Calculated properties

formula	space group	case	method	median group velocity vg of the heat carriers in the most thermally resistive direction [km/s]	τ_median of heat carriers along the axis of smallest κ [ps]
monoclinic BiInS3	P2_1/m	evaluated at temperature T = 300 K	r²SCAN+rVV10	1.1	34